Simulation summary

* TiSnS4 (P-3m1, No. 164), +0.8% isotropic strain within the (0001) plane: PBE+D3(BJ) strain normal to the (0001) plane -0.522 %
* InGa3Te2Se2 (P3m1, No. 156), -1.5% isotropic strain within the (0001) plane: PBE+D3(BJ) strain normal to the (0001) plane 1.264 %
* Ga2InAl2N5 (R3m, No. 160), +1% isotropic strain within the (0001) plane: DFT (LDA) strain normal to the (0001) plane -0.343 %
* NiFe (R-3m), +1% biaxial strain in the (0001) plane: DFT-PBEsol strain normal to the (0001) plane -0.513 %